| Crystal | Symmetry | Case | Functional | Remark | Result |
|---|---|---|---|---|---|
| Al grain boundary diffusion along the Σ9 (114)[1-10] symmetric tilt boundary in fcc Cu | - | - | PBEsol | the same calculation in r2SCAN missed its lab check | ΔE for moving the solute from its most stable bulk Cu site to the segregation site (negative = downhill) -0.11 eV |
| aqueous SiH2(GeH3)-GeH3 + OH⁻ reaction (Si–Ge cleavage, SiGe cluster model) | - | 1 M etchant, 4 more waters treated explicitly, associative channel | ωB97M-V/C-PCM//B3LYP-D4 | this method missed its lab check; ωB97M-V's barriers for Ge and SiGe are far above those from measured etch rates | Gibbs free energy barrier at 25 °C (largest rise from the reactants or any preceding minimum) 46.8 kJ/mol; log10 of the Eyring rate constant per bond (s⁻¹) at 25 °C and 1 M etchant 4.6 |
| Si0.5Ge0.5(100)-(2×1), with one F on each dimer atom | - | etch step H(g) → H (on the site's neighbour Si), with the surface's Si-Si parted (the first reaction of H• near the Ge-Si back bond of (*Ge)(*Si)(*SiF)GeF), near the site: one Si that starts bonded to Si at 2.34, Si at 2.37, Si at 2.37 and Ge at 2.40 Å, 1.22 nm² cell | r2SCAN+rVV10 | one random arrangement of the alloy | ΔZPE_rxn (separated reactants → product) 0.18 eV |
| 3R-MoS2 | R3m, #160 | calcium-for-molybdenum substitution | r2SCAN+rVV10 with HSE06 band edges | - | zero-phonon transition energy for hole capture by the q = -2 defect 0.73 eV; lattice reorganization energy λ (h⁺ capture, initial q = -2) 0.03 eV; full width at half maximum of the emission band at 300 K for hole capture at charge -2 0.10 eV |
| ferroelectric Pca2_1 ZrO2(001) film sandwiched between Zr-terminated ZrB2(0001) electrodes under short-circuit conditions | - | 8 cation layers thick, AlB2-type ZrB2 strained to match the film, abrupt interfaces, single domain, polarization referenced to cubic fluorite | LDA on r2SCAN+rVV10 geometries | the same calculation in r2SCAN+rVV10 missed its lab check; includes any change in the interface's bonding | electron barrier change ΔΦ_n upon polarization switching (away from the electrode minus toward it) 0.42 eV |
| Ge | - | substitutional phosphorus next to substitutional phosphorus, N↑ − N↓ equivalent to 1 μB at q = +1 and 0 μB at q = 0 | HISS | the pair isn't bound at some charges; such values missed their lab check | photoluminescence linewidth at 0 K for recombination of a conduction-band electron with the defect in charge state +1 0.14 eV; full width at half maximum of the emission band at 0 K for hole capture at charge 0 0.13 eV |
| CrSi2 | P6_222, #180 | C40-type structure, tensile axis [10-10], uniaxial stress state | r2SCAN | - | small-strain Young's modulus 419 GPa |
| In-Ga-O in the amorphous phase (In:Ga at. ratio 1:5) | - | O atom (neighbours Ga at 1.84 Å (which has 4 O), Ga at 1.86 Å (4 O), In at 2.15 Å (5 O)), no defects, quench #6, broadening = 1 eV, energy calibrated to expt. ZnO peak | LAK with a full core hole on r2SCAN geometries | not checked against measurements; a learned potential made the glass | O K-edge absorption cross section at the 1st of 2 peaks 1.12 Mb; maximum cross-section σ_max of O K-edge absorption peak 2 of 2 1.05 Mb |
| Mo solute at the Rh(111)∥BLG coincidence-lattice interface | - | one solute per 0.81 nm² of interface, 13:16 surface-cell match, rotation angle 13.9°, graphene under -1.6% and -1.6% in-plane strain | r2SCAN+rVV10 | the same calculation in r2SCAN missed its lab check; an idealized interface, with no sites tried inside the graphene; the host has moments that may be an artifact | segregation-induced change in the ideal work of separation per solute atom left on the graphene side (Rice-Wang, negative = embrittling) 7.10 eV; change in the work of separation per unit area with the solute on the graphene fracture surface 1.41 J/m^2 |
| β-Si3N4(0001) with 6.0 NH2 and 6.0 NH per nm² | - | band of the scissor of NH2 bonded to Si (2 modes per cell) at the reacting site after the step N-H* + Ru(EtCp)(dmpd) → N-Ru(EtCp)* + Hdmpd (dmpd = 2,4-dimethylpentadienyl), 1.5 nm² cell | PBEsol | such values missed their lab check in r2SCAN+rVV10; the product may have lower forms | harmonic vibrational frequency (intensity-weighted average) 1406 cm^-1 |
| amorphous InGaZnO_x (In/Ga/Zn molar ratio 1/4/1) | - | O atom (neighbours Ga at 1.87 Å (which has 5 O), In at 2.06 Å (5 O), In at 2.13 Å (6 O); 2.66 Å from the defect) at an O vacancy holding one H (charge -1; as H on metal; the missing O was bonded to 2 Ga and 1 Zn; nearest metals Zn at 1.6 Å, Ga at 1.7 Å, Ga at 1.9 Å, Ga at 3.2 Å and Ga at 3.2 Å) | HSE06 ΔSCF on r2SCAN geometries | not checked against measurements; a learned potential made the glass; metals trap two of the electrons, and in HSE06 such forms are almost never as stable as charge +1; without the cell's charged background, about 0.2 eV higher per unit of positive charge | O 1s core-level binding energy shift relative to the O average in the defect-free film -0.74 eV |
| In-Ga-O in the amorphous phase (In:Ga at. ratio 2:1) | - | O atom (bonded to 3 In and 1 Ga; 2.89 Å from the defect) at an O vacancy holding one H (charge -1; as H on metal; the missing O was bonded to 4 In; nearest metals In at 2.1 Å, In at 2.2 Å, In at 2.3 Å, In at 2.4 Å and Ga at 2.7 Å) | HSE06 on r2SCAN geometries | such values missed their lab check; a learned potential made the glass; it may ionize in a larger cell; metals trap two of the electrons, and in HSE06 such forms are almost never as stable as charge +1 | nuclear quadrupole coupling constant C_Q of ¹⁷O -2.77 MHz |